Computed values

[PET-OMAD-S (machine-learned potential)] Al4As3Bi (Amm2, orthorhombic), lattice fixed to that of Ga4As3Bi: lowest zone-centre optic mode frequency (negative when imaginary) = 33.45 1/cm
[rVV10] CaInSCl (R3m, rhombohedral): lowest zone-centre optic mode frequency (negative when imaginary) = 60.04 1/cm